Calculated properties

When a Σ13(134) CSL boundary in Mo whose atomic site of large local volume is vacant is calculated with LDA (SIESTA, unrelaxed, minimal basis), the specific resistance is 0.6054 fΩ m².
When a Σ3 (110) twist grain boundary in Mo with substitutional S at the tight site is calculated with r2SCAN (CP2K, on a learned potential's structure, mesh ang: 36, transmission mesh ang: 180), the specific resistance is 0.9675 fΩ m².